Computed values

Y2TeS2 (Immm) by AMSET without the carriers' screening of phonons (r²SCAN's bands fitted to HSE06's, with spin-orbit coupling) => fraction of electron scattering due to polar phonons in the pure crystal at 900 K 95 %, thermoelectric power factor (PF) anisotropy ratio, best/worst axis, with electron doping optimised for the best axis (AMSET, T = 900 K) 1.6, maximum n-type power factor along the best axis at 900 K (AMSET) 15.4 μW/(cm K²), electrical conductivity at an electron concentration of 10¹⁹ cm⁻³ and 900 K (AMSET) 10 S/cm, electron mobility at n = 10¹⁹ cm⁻³ and 900 K (AMSET) 6 cm²/Vs
lithium metavanadate (R-3) by AMSET without the carriers' screening of phonons (r²SCAN's bands fitted to HSE06's, with spin-orbit coupling) => fraction of electron scattering due to polar phonons in the pure crystal at 900 K 96 %, thermoelectric power factor (PF) anisotropy ratio, best/worst axis, with electron doping optimised for the best axis (AMSET, T = 900 K) 8.3, maximum n-type power factor along the best axis at 900 K (AMSET) 5.1 μW/(cm K²), electrical conductivity at an electron concentration of 10¹⁹ cm⁻³ and 900 K (AMSET) 1 S/cm, electron mobility at n = 10¹⁹ cm⁻³ and 900 K (AMSET) 0.0 cm²/Vs
thallium gallium telluride (I4/mcm) by AMSET without the carriers' screening of phonons (r²SCAN's bands fitted to HSE06's, with spin-orbit coupling) => fraction of electron scattering due to polar phonons in the pure crystal at 900 K 96 %, thermoelectric power factor (PF) anisotropy ratio, best/worst axis, with electron doping optimised for the best axis (AMSET, T = 900 K) 1.7, maximum n-type power factor along the best axis at 900 K (AMSET) 18.3 μW/(cm K²), electrical conductivity at an electron concentration of 10¹⁹ cm⁻³ and 900 K (AMSET) 15 S/cm, electron mobility at n = 10¹⁹ cm⁻³ and 900 K (AMSET) 9 cm²/Vs
ordered CuGa0.5Al0.5SeS (C2) by AMSET without the carriers' screening of phonons (r²SCAN's bands fitted to HSE06's, with spin-orbit coupling) => fraction of electron scattering due to polar phonons in the pure crystal at 900 K 92 %, thermoelectric power factor (PF) anisotropy ratio, best/worst axis, with electron doping optimised for the best axis (AMSET, T = 900 K) 1.1, maximum n-type power factor along the best axis at 900 K (AMSET) 7.8 μW/(cm K²), electrical conductivity at an electron concentration of 10¹⁹ cm⁻³ and 900 K (AMSET) 111 S/cm, electron mobility at n = 10¹⁹ cm⁻³ and 900 K (AMSET) 69 cm²/Vs
CaInBr3 (Cmcm) by AMSET without the carriers' screening of phonons (r²SCAN's bands fitted to HSE06's, with spin-orbit coupling) => fraction of electron scattering due to polar phonons in the pure crystal at 900 K 95 %, thermoelectric power factor (PF) anisotropy ratio, best/worst axis, with electron doping optimised for the best axis (AMSET, T = 900 K) 8.1, maximum n-type power factor along the best axis at 900 K (AMSET) 6.7 μW/(cm K²), electrical conductivity at an electron concentration of 10¹⁹ cm⁻³ and 900 K (AMSET) 1 S/cm, electron mobility at n = 10¹⁹ cm⁻³ and 900 K (AMSET) 1 cm²/Vs
K4U5O15(TeO3)2 (P-1) by AMSET without the carriers' screening of phonons (r²SCAN's bands fitted to HSE06's, with spin-orbit coupling) => fraction of electron scattering due to polar phonons in the pure crystal at 900 K 98 %, thermoelectric power factor (PF) anisotropy ratio, best/worst axis, with electron doping optimised for the best axis (AMSET, T = 900 K) 40.9, maximum n-type power factor along the best axis at 900 K (AMSET) 0.2 μW/(cm K²), electrical conductivity at an electron concentration of 10¹⁹ cm⁻³ and 900 K (AMSET) 0.00 S/cm, electron mobility at n = 10¹⁹ cm⁻³ and 900 K (AMSET) 0.0 cm²/Vs
magnesium indium oxide (Imma) by AMSET without the carriers' screening of phonons (r²SCAN's bands fitted to HSE06's, with spin-orbit coupling) => fraction of electron scattering due to polar phonons in the pure crystal at 900 K 99 %, thermoelectric power factor (PF) anisotropy ratio, best/worst axis, with electron doping optimised for the best axis (AMSET, T = 900 K) 1.0, maximum n-type power factor along the best axis at 900 K (AMSET) 2.8 μW/(cm K²), electrical conductivity at an electron concentration of 10¹⁹ cm⁻³ and 900 K (AMSET) 29 S/cm, electron mobility at n = 10¹⁹ cm⁻³ and 900 K (AMSET) 18 cm²/Vs
bismuth arsenate (I41/a) by AMSET without the carriers' screening of phonons (r²SCAN's bands fitted to HSE06's, with spin-orbit coupling) => fraction of electron scattering due to polar phonons in the pure crystal at 900 K 96 %, thermoelectric power factor (PF) anisotropy ratio, best/worst axis, with electron doping optimised for the best axis (AMSET, T = 900 K) 2.2, maximum n-type power factor along the best axis at 900 K (AMSET) 6.1 μW/(cm K²), electrical conductivity at an electron concentration of 10¹⁹ cm⁻³ and 900 K (AMSET) 4 S/cm, electron mobility at n = 10¹⁹ cm⁻³ and 900 K (AMSET) 2 cm²/Vs
nitratine (sodium nitrate) (R-3c) by AMSET without the carriers' screening of phonons (r²SCAN's bands fitted to HSE06's, with spin-orbit coupling) => fraction of electron scattering due to polar phonons in the pure crystal at 900 K 100 %, thermoelectric power factor (PF) anisotropy ratio, best/worst axis, with electron doping optimised for the best axis (AMSET, T = 900 K) 2.5, maximum n-type power factor along the best axis at 900 K (AMSET) 1.1 μW/(cm K²), electrical conductivity at an electron concentration of 10¹⁹ cm⁻³ and 900 K (AMSET) 0.00 S/cm, electron mobility at n = 10¹⁹ cm⁻³ and 900 K (AMSET) 0.0 cm²/Vs
cubic indium germanate by AMSET without the carriers' screening of phonons (r²SCAN's bands fitted to HSE06's, with spin-orbit coupling) => fraction of electron scattering due to polar phonons in the pure crystal at 900 K 99 %, thermoelectric power factor (PF) anisotropy ratio, best/worst axis, with electron doping optimised for the best axis (AMSET, T = 900 K) 1.0, maximum n-type power factor along the best axis at 900 K (AMSET) 2.3 μW/(cm K²), electrical conductivity at an electron concentration of 10¹⁹ cm⁻³ and 900 K (AMSET) 26 S/cm, electron mobility at n = 10¹⁹ cm⁻³ and 900 K (AMSET) 16 cm²/Vs
α-zinc pyrovanadate (C2/c) by AMSET without the carriers' screening of phonons (r²SCAN's bands fitted to HSE06's, with spin-orbit coupling) => fraction of electron scattering due to polar phonons in the pure crystal at 900 K 99 %, thermoelectric power factor (PF) anisotropy ratio, best/worst axis, with electron doping optimised for the best axis (AMSET, T = 900 K) 4.3, maximum n-type power factor along the best axis at 900 K (AMSET) 2.5 μW/(cm K²), electrical conductivity at an electron concentration of 10¹⁹ cm⁻³ and 900 K (AMSET) 1 S/cm, electron mobility at n = 10¹⁹ cm⁻³ and 900 K (AMSET) 1 cm²/Vs
MgGa2SnN4 (I-42m) by AMSET without the carriers' screening of phonons (r²SCAN's bands fitted to HSE06's, with spin-orbit coupling) => fraction of electron scattering due to polar phonons in the pure crystal at 900 K 96 %, thermoelectric power factor (PF) anisotropy ratio, best/worst axis, with electron doping optimised for the best axis (AMSET, T = 900 K) 1.0, maximum n-type power factor along the best axis at 900 K (AMSET) 5.4 μW/(cm K²), electrical conductivity at an electron concentration of 10¹⁹ cm⁻³ and 900 K (AMSET) 95 S/cm, electron mobility at n = 10¹⁹ cm⁻³ and 900 K (AMSET) 60 cm²/Vs
ordered ZnTe0.8S0.2 (Imm2) by AMSET without the carriers' screening of phonons (r²SCAN's bands fitted to HSE06's, with spin-orbit coupling) => fraction of electron scattering due to polar phonons in the pure crystal at 900 K 94 %, thermoelectric power factor (PF) anisotropy ratio, best/worst axis, with electron doping optimised for the best axis (AMSET, T = 900 K) 2.1, maximum n-type power factor along the best axis at 900 K (AMSET) 6.0 μW/(cm K²), electrical conductivity at an electron concentration of 10¹⁹ cm⁻³ and 900 K (AMSET) 108 S/cm, electron mobility at n = 10¹⁹ cm⁻³ and 900 K (AMSET) 67 cm²/Vs
γ-dicalcium silicate (Pnma) by AMSET without the carriers' screening of phonons (r²SCAN's bands fitted to HSE06's, with spin-orbit coupling) => fraction of electron scattering due to polar phonons in the pure crystal at 900 K 100 %, thermoelectric power factor (PF) anisotropy ratio, best/worst axis, with electron doping optimised for the best axis (AMSET, T = 900 K) 1.5, maximum n-type power factor along the best axis at 900 K (AMSET) 2.1 μW/(cm K²), electrical conductivity at an electron concentration of 10¹⁹ cm⁻³ and 900 K (AMSET) 6 S/cm, electron mobility at n = 10¹⁹ cm⁻³ and 900 K (AMSET) 4 cm²/Vs
InSiS3 (P-31m) by AMSET without the carriers' screening of phonons (r²SCAN's bands fitted to HSE06's, with spin-orbit coupling) => fraction of electron scattering due to polar phonons in the pure crystal at 900 K 96 %, thermoelectric power factor (PF) anisotropy ratio, best/worst axis, with electron doping optimised for the best axis (AMSET, T = 900 K) 1.9, maximum n-type power factor along the best axis at 900 K (AMSET) 5.5 μW/(cm K²), electrical conductivity at an electron concentration of 10¹⁹ cm⁻³ and 900 K (AMSET) 35 S/cm, electron mobility at n = 10¹⁹ cm⁻³ and 900 K (AMSET) 22 cm²/Vs
molybdenum sulfide selenide (P-3m1) by AMSET without the carriers' screening of phonons (r²SCAN's bands fitted to HSE06's, with spin-orbit coupling) => fraction of electron scattering due to polar phonons in the pure crystal at 900 K 45 %, thermoelectric power factor (PF) anisotropy ratio, best/worst axis, with electron doping optimised for the best axis (AMSET, T = 900 K) 2.1, maximum n-type power factor along the best axis at 900 K (AMSET) 119.1 μW/(cm K²), electrical conductivity at an electron concentration of 10¹⁹ cm⁻³ and 900 K (AMSET) 66 S/cm, electron mobility at n = 10¹⁹ cm⁻³ and 900 K (AMSET) 41 cm²/Vs
ZnIn2GeN4 (I-42m) by AMSET without the carriers' screening of phonons (r²SCAN's bands fitted to HSE06's, with spin-orbit coupling) => fraction of electron scattering due to polar phonons in the pure crystal at 900 K 97 %, thermoelectric power factor (PF) anisotropy ratio, best/worst axis, with electron doping optimised for the best axis (AMSET, T = 900 K) 1.0, maximum n-type power factor along the best axis at 900 K (AMSET) 6.0 μW/(cm K²), electrical conductivity at an electron concentration of 10¹⁹ cm⁻³ and 900 K (AMSET) 149 S/cm, electron mobility at n = 10¹⁹ cm⁻³ and 900 K (AMSET) 93 cm²/Vs
ordered Mg0.4Cd0.2Zn0.4Se (Imm2) by AMSET without the carriers' screening of phonons (r²SCAN's bands fitted to HSE06's, with spin-orbit coupling) => fraction of electron scattering due to polar phonons in the pure crystal at 900 K 96 %, thermoelectric power factor (PF) anisotropy ratio, best/worst axis, with electron doping optimised for the best axis (AMSET, T = 900 K) 1.1, maximum n-type power factor along the best axis at 900 K (AMSET) 4.5 μW/(cm K²), electrical conductivity at an electron concentration of 10¹⁹ cm⁻³ and 900 K (AMSET) 73 S/cm, electron mobility at n = 10¹⁹ cm⁻³ and 900 K (AMSET) 46 cm²/Vs
Mg2CdSe3 (Cc) by AMSET without the carriers' screening of phonons (r²SCAN's bands fitted to HSE06's, with spin-orbit coupling) => fraction of electron scattering due to polar phonons in the pure crystal at 900 K 97 %, thermoelectric power factor (PF) anisotropy ratio, best/worst axis, with electron doping optimised for the best axis (AMSET, T = 900 K) 1.0, maximum n-type power factor along the best axis at 900 K (AMSET) 3.9 μW/(cm K²), electrical conductivity at an electron concentration of 10¹⁹ cm⁻³ and 900 K (AMSET) 55 S/cm, electron mobility at n = 10¹⁹ cm⁻³ and 900 K (AMSET) 34 cm²/Vs
BeGeAs2 (I-42d) by AMSET without the carriers' screening of phonons (r²SCAN's bands fitted to HSE06's, with spin-orbit coupling) => fraction of electron scattering due to polar phonons in the pure crystal at 900 K 91 %, thermoelectric power factor (PF) anisotropy ratio, best/worst axis, with electron doping optimised for the best axis (AMSET, T = 900 K) 1.1, maximum n-type power factor along the best axis at 900 K (AMSET) 75.7 μW/(cm K²), electrical conductivity at an electron concentration of 10¹⁹ cm⁻³ and 900 K (AMSET) 129 S/cm, electron mobility at n = 10¹⁹ cm⁻³ and 900 K (AMSET) 80 cm²/Vs
AgMg2GaSe4 (I-42m) by AMSET without the carriers' screening of phonons (r²SCAN's bands fitted to HSE06's, with spin-orbit coupling) => fraction of electron scattering due to polar phonons in the pure crystal at 900 K 95 %, thermoelectric power factor (PF) anisotropy ratio, best/worst axis, with electron doping optimised for the best axis (AMSET, T = 900 K) 1.1, maximum n-type power factor along the best axis at 900 K (AMSET) 4.9 μW/(cm K²), electrical conductivity at an electron concentration of 10¹⁹ cm⁻³ and 900 K (AMSET) 80 S/cm, electron mobility at n = 10¹⁹ cm⁻³ and 900 K (AMSET) 50 cm²/Vs
TlIn5S6 (P21/m) by AMSET without the carriers' screening of phonons (r²SCAN's bands fitted to HSE06's, with spin-orbit coupling) => fraction of electron scattering due to polar phonons in the pure crystal at 900 K 96 %, thermoelectric power factor (PF) anisotropy ratio, best/worst axis, with electron doping optimised for the best axis (AMSET, T = 900 K) 8.5, maximum n-type power factor along the best axis at 900 K (AMSET) 9.4 μW/(cm K²), electrical conductivity at an electron concentration of 10¹⁹ cm⁻³ and 900 K (AMSET) 8 S/cm, electron mobility at n = 10¹⁹ cm⁻³ and 900 K (AMSET) 5 cm²/Vs
Mg2In2Se5 (P-3m1) by AMSET without the carriers' screening of phonons (r²SCAN's bands fitted to HSE06's, with spin-orbit coupling) => fraction of electron scattering due to polar phonons in the pure crystal at 900 K 97 %, thermoelectric power factor (PF) anisotropy ratio, best/worst axis, with electron doping optimised for the best axis (AMSET, T = 900 K) 3.4, maximum n-type power factor along the best axis at 900 K (AMSET) 3.7 μW/(cm K²), electrical conductivity at an electron concentration of 10¹⁹ cm⁻³ and 900 K (AMSET) 63 S/cm, electron mobility at n = 10¹⁹ cm⁻³ and 900 K (AMSET) 39 cm²/Vs
ordered CdTe0.5S0.5 (R3m) by AMSET without the carriers' screening of phonons (r²SCAN's bands fitted to HSE06's, with spin-orbit coupling) => fraction of electron scattering due to polar phonons in the pure crystal at 900 K 96 %, thermoelectric power factor (PF) anisotropy ratio, best/worst axis, with electron doping optimised for the best axis (AMSET, T = 900 K) 1.1, maximum n-type power factor along the best axis at 900 K (AMSET) 4.9 μW/(cm K²), electrical conductivity at an electron concentration of 10¹⁹ cm⁻³ and 900 K (AMSET) 94 S/cm, electron mobility at n = 10¹⁹ cm⁻³ and 900 K (AMSET) 58 cm²/Vs